[r2SCAN+rVV10] C26H18N4Ni (Cmc21), P = 4.5 GPa: hole mass (harmonic mean over directions) = 1.833 m_e
[DFT-r2SCAN] ZrTiPt2Si2 (R3m): hole mass (harmonic mean over directions) = 0.580 m_e, shear modulus (Hill average) = 72.59 GPa, Young's modulus (Hill average) = 190.9 GPa, elastic constant C11 = 280.7 GPa, elastic constant C12 = 121.5 GPa
[DFT-r2SCAN] BaSrHf2O6 (R3m), on the lattice of BaSrTi2O6 (remark: doubtful): hole mass (harmonic mean over directions) = 1.145 m_e
[r2SCAN+D3(BJ)] xenon difluoride (XeF2) (I4/mmm), +0.75% [001] uniaxial strain: hole mass (harmonic mean over directions) = 1.519 m_e
[DFT-PBEsol] ScInC3N6 (Cm) (remark: doubtful): hole mass (harmonic mean over directions) = 1.393 m_e
[r2SCAN+rVV10] ordered KTa0.5Nb0.5O3 (Imm2) (remark: doubtful): hole mass (harmonic mean over directions) = 1.502 m_e
[DFT-PBEsol] Pb2STe (R3m), +1% biaxial strain in the (0001) plane: hole mass (harmonic mean over directions) = 0.117 m_e, energy relative to the unstrained cell = 1.248 meV/atom, mean in-plane stress, positive in tension = 0.699 GPa
[rVV10] C10H6I2N2O4 (P-1) (remark: doubtful): hole mass (harmonic mean over directions) = 3.486 m_e
[DFT-HSE06] Sr2CaNP (Imma): hole mass (harmonic mean over directions) = 0.366 m_e
[MS-B86bl] C23H12F3NO6Se4 (P-1), in the unit cell of C23H12F3NO6S4: hole mass (harmonic mean over directions) = 3.103 m_e
[r2SCAN+D3(BJ)-ATM] C8H20Cl4Se2Sn (P21/c), P = 1 GPa (remark: doubtful): hole mass (harmonic mean over directions) = 2.675 m_e
[DFT-r2SCAN] Ta4Ir5Sb5 (I-4): hole mass (harmonic mean over directions) = 0.725 m_e
[DFT-r2SCAN] ordered Hg0.25Zn0.75S0.25Se0.75 (Cm), +2.4% (001) biaxial strain, out-of-plane dimension fixed: hole mass (harmonic mean over directions) = 0.244 m_e, energy relative to the unstrained cell = 11.06 meV/atom, mean in-plane stress, positive in tension = 3.095 GPa
[DFT-PBEsol] SrGaTaO5 (C2/c), -0.75% uniaxial strain along [010]: hole mass (harmonic mean over directions) = 2.530 m_e, energy relative to the unstrained cell = 0.518 meV/atom, uniaxial stress, positive in tension = -1.463 GPa
[DFT-r2SCAN] Mg8SeTe7 (Fmm2), +1.5% biaxial strain in the (100) plane, other dimensions held: hole mass (harmonic mean over directions) = 0.750 m_e, energy relative to the unstrained cell = 3.984 meV/atom, mean in-plane stress, positive in tension = 1.277 GPa
[MS1] ordered Cu2CaSi0.5Ge0.5S4 (Amm2): hole mass (harmonic mean over directions) = 0.895 m_e
[DFT-PBEsol] orthorhombic tantalum(V) nitride, +3% [001] uniaxial strain: hole mass (harmonic mean over directions) = 0.519 m_e, energy relative to the unstrained cell = 10.76 meV/atom, uniaxial stress, positive in tension = 8.993 GPa
[LMBJ] Mg3Al2O6 (R3m) (remark: doubtful): hole mass (harmonic mean over directions) = 4.600 m_e
[DFT-r2SCAN] WO3 (Pm-3m) (remark: doubtful): hole mass (harmonic mean over directions) = 1.654 m_e
[DFT-PBEsol] ZnGe2O5 (P-1): hole mass (harmonic mean over directions) = 2.571 m_e
[AK13] thortveitite-type indium disilicate, (010)-plane biaxial strain: -4.5% (remark: doubtful): hole mass (harmonic mean over directions) = 2.950 m_e
[DFT-PBEsol] ordered PbMg3Se2Te1.5S0.5 (Fmm2), (001)-plane biaxial strain: -3% (remark: doubtful): hole mass (harmonic mean over directions) = 0.681 m_e
[DFT-PBEsol] wurtzite gallium arsenide, [0001], [1-100] shear strain component = +5.4%: hole mass (harmonic mean over directions) = 0.182 m_e, median energy of the optical transitions = 3.504 eV, energy relative to the unstrained cell = 6.950 meV/atom, shear stress = 1.784 GPa; vs experiment: unstrained GaAs (phase not stated): hole mass 0.082 m_e (smallest effective mass)
[rVV10] Pb5H10N2Te2 (C2/c), P = 6 GPa: hole mass (harmonic mean over directions) = 0.276 m_e
[r2SCAN+D3(BJ)] C14H24Sn2 (C2/m) (remark: doubtful): hole mass (harmonic mean over directions) = 2.570 m_e
[DFT-r2SCAN] CaZrPb2O6 (F-43m) (remark: doubtful): hole mass (harmonic mean over directions) = 1.527 m_e
[AK13] Ra2Sr2SiGe (P-4m2) (remark: doubtful): hole mass (harmonic mean over directions) = 0.783 m_e
[r2SCAN+rVV10] MoSeTe (Cm), (100)-plane biaxial strain: -1.5% (remark: doubtful): hole mass (harmonic mean over directions) = 0.980 m_e
[r2SCAN+rVV10] Ti2ZrSnS8 (P2/m): hole mass (harmonic mean over directions) = 0.688 m_e
[r2SCAN+D3(BJ)] ordered Ga0.5Al0.5Se (P-6m2): hole mass (harmonic mean over directions) = 0.401 m_e, shear modulus (Hill average) = 19.56 GPa, Young's modulus (Hill average) = 48.55 GPa, elastic constant C11 = 103.4 GPa, elastic constant C12 = 27.63 GPa
[r2SCAN+D3(BJ)] C3S8 (P-1), P = 1 GPa: hole mass (harmonic mean over directions) = 1.159 m_e
[r2SCAN+rVV10] SbAlO3 (Cm), in the unit cell of SbGaO3: hole mass (harmonic mean over directions) = 1.465 m_e